Mg3TiRh4 intermetallic (space group R-3m, no. 166), neutral magnesium monovacancy (V_{Mg}) (next to 6 Mg and 8 Rh), 32 atoms per supercell / DFT-PBEsol / N(E) within ~0.4 eV of E_F: 0.463 states/eV per atom
yttrium zirconium nitride (YZr3N4) (space group Pm-3m, no. 221), neutral carbon interstitial (C_{i}), 32 atoms per supercell / v2-sregTM / N(E) within ~0.4 eV of E_F: 0.257 states/eV per atom
MnFeGe (space group P31m), Al substituting for Ge (next to 6 Fe and 3 Mn), 1 in 9 / BEEF-vdW / N(E) within ~0.4 eV of E_F: 0.765 states/eV per atom / spin polarisation of the electronic states near the Fermi level: -38.02 % / total magnetic moment per cell: 43.99 μB / maximum local spin moment: 3.116 μB
calcium iridium boride (Ca2Ir5B4) (space group Fmmm, no. 69), neutral iridium monovacancy (V_{Ir}) (site 3 of 3), 44 atoms per supercell / rev-vdW-DF2 / N(E) within ~0.4 eV of E_F: 0.329 states/eV per atom
CaPt4Ga6 intermetallic (space group P-6m2, no. 187), mercury incorporated on the gallium sublattice (Hg_{Ga}) (5-fold site), substitution level 1/18 / DFT-r2SCAN / N(E) within ~0.4 eV of E_F: 0.351 states/eV per atom
iridium mercury oxide (Ir2HgO6) (space group P-31m, no. 162), neutral iridium self-interstitial (Ir_{i}), 27 atoms per supercell / DFT-r2SCAN / N(E) within ~0.4 eV of E_F: 0.565 states/eV per atom / spin polarisation of the electronic states near the Fermi level: 1.44 % / maximum local spin moment: 0.245 μB
ordered Sc2Te0.5Se0.5 (space group P21/m, no. 11) / DFT-PBEsol / N(E) within ~0.4 eV of E_F: 1.004 states/eV per atom
Ti6IrBi intermetallic (space group Pm-3, no. 200), cobalt incorporated on the iridium sublattice (Co_{Ir}), substitution level 1/4 / N12 / N(E) within ~0.4 eV of E_F: 1.326 states/eV per atom
TaW3S5Se3 (space group Pm, no. 6), vanadium incorporated on the tungsten sublattice (next to 2 S and 4 Se), substitution level 1/6 / r2SCAN+SOC / N(E) within ~0.4 eV of E_F: 0.259 states/eV per atom
Rh2Al3 intermetallic (space group P-3m1, no. 164) / DFT-HSE06 / N(E) within ~0.4 eV of E_F: 0.425 states/eV per atom
NbMoW6 intermetallic (space group Pmmm, no. 47) / DFT-PBEsol / N(E) within ~0.4 eV of E_F: 0.449 states/eV per atom
Hf4Ni2AsP (space group P-1) / DFT-r2SCAN / N(E) within ~0.4 eV of E_F: 0.577 states/eV per atom / enthalpy of mixing ΔH_mix from the P21/m end members Hf2NiP and Hf2NiAs: 3.133 meV/atom